{"compound": "Zr2Ni12Si7", "space_group": "P-3", "system": "Ga_Si (6-fold site), 1 in 14", "method": "r²SCAN-L", "remark": "doubtful: the average over energy may be far from the value at the Fermi level itself, and can even change the other way", "near-Fermi-level density of states (DOS, window half-width ≈ 0.4 eV) [states/eV per atom]": 0.534}
{"compound": "AgF3", "space_group": "Im-3", "method": "DFT (r2SCAN)", "near-Fermi-level density of states (DOS, window half-width ≈ 0.4 eV) [states/eV per atom]": 0.249}
{"compound": "Mg2Mo3O8", "space_group": "P63mc", "method": "DFT (LDA)", "remark": "doubtful: the cell's symmetry or starting geometry may have kept it from a lower structure", "near-Fermi-level density of states (DOS, window half-width ≈ 0.4 eV) [states/eV per atom]": 0.085}
{"compound": "Mg2Nb16C9", "space_group": "Cm", "system": "far pair", "method": "DFT (LDA)", "near-Fermi-level density of states (DOS, window half-width ≈ 0.4 eV) [states/eV per atom]": 0.556}
{"compound": "ScZr3Zn8", "space_group": "P3m1", "method": "DFT (r2SCAN)", "near-Fermi-level density of states (DOS, window half-width ≈ 0.4 eV) [states/eV per atom]": 0.870}
{"compound": "TiAl2", "space_group": "P63/mmc", "system": "Va_Ti (q = 0), 36-atom cell", "method": "MS-PBEl", "near-Fermi-level density of states (DOS, window half-width ≈ 0.4 eV) [states/eV per atom]": 0.470}
{"compound": "ScInZnN", "space_group": "Cmcm", "method": "WC", "near-Fermi-level density of states (DOS, window half-width ≈ 0.4 eV) [states/eV per atom]": 0.295}
{"compound": "ordered InAs0.25Sb0.75", "space_group": "P-1", "system": "Sb_As (q = 0), 32-atom cell", "method": "hybrid DFT (HSE06)", "near-Fermi-level density of states (DOS, window half-width ≈ 0.4 eV) [states/eV per atom]": 0.472}
{"compound": "Pt6Ga8Ge", "space_group": "R-3", "system": "Fe_Pt, 1 in 12", "method": "HISS", "near-Fermi-level density of states (DOS, window half-width ≈ 0.4 eV) [states/eV per atom]": 0.184}
{"compound": "CaCoCuGe2", "space_group": "I-4m2", "system": "Ge_Cu (q = 0), 25-atom cell", "method": "HSEsol", "remark": "doubtful: the cells may be in different spin or electronic states, so their differences needn't come from the stated change", "near-Fermi-level density of states (DOS, window half-width ≈ 0.4 eV) [states/eV per atom]": 0.242, "spin polarisation of the electronic states near the Fermi level [%]": -5.54, "cell spin magnetic moment [μB]": 9.115, "largest on-site spin moment [μB]": 1.823}
{"compound": "MnFeB2", "space_group": "Amm2", "system": "Mn_Fe (q = 0), 24-atom cell", "method": "DFT (r2SCAN)", "near-Fermi-level density of states (DOS, window half-width ≈ 0.4 eV) [states/eV per atom]": 0.343, "spin polarisation of the electronic states near the Fermi level [%]": -7.47, "cell spin magnetic moment [μB]": 26.58, "largest on-site spin moment [μB]": 2.600}
{"compound": "Hf5Al11", "space_group": "P4mm", "method": "DFT-PBEsol", "near-Fermi-level density of states (DOS, window half-width ≈ 0.4 eV) [states/eV per atom]": 0.382}
{"compound": "Cr2MoVO6", "space_group": "R3", "system": "Bi substituting for Cr (site 2 of 2), 1 in 8", "method": "hybrid DFT (HSE06)", "remark": "doubtful: it relaxed to a cell whose proportions differ from the given one's by over 8%", "near-Fermi-level density of states (DOS, window half-width ≈ 0.4 eV) [states/eV per atom]": 0.000, "cell spin magnetic moment [μB]": 1, "largest on-site spin moment [μB]": 2.535}
{"compound": "In4AlN2As3", "space_group": "P1", "system": "N_i (q = 0), 30-atom cell", "method": "DFT (r2SCAN)", "near-Fermi-level density of states (DOS, window half-width ≈ 0.4 eV) [states/eV per atom]": 0.209}
{"compound": "ordered AlAs0.75P0.25", "space_group": "Pm-3m", "method": "rSCAN", "remark": "doubtful", "near-Fermi-level density of states (DOS, window half-width ≈ 0.4 eV) [states/eV per atom]": 0.346}
{"compound": "Ti3Mo2Rh", "space_group": "P4/mmm", "method": "DFT (LDA)", "near-Fermi-level density of states (DOS, window half-width ≈ 0.4 eV) [states/eV per atom]": 1.031}